Cs$_{2}$PbSnI$_{3}$Cl$_{3}$ in #47
functional: TPSS
remark: doubtful: it includes the strain energy of another functional's geometry
mixing energy relative to Cs$_{2}$PbSnCl$_{6}$ and Cs$_{2}$PbSnI$_{6}$ in the P4/mmm structure: 33.53 meV per atom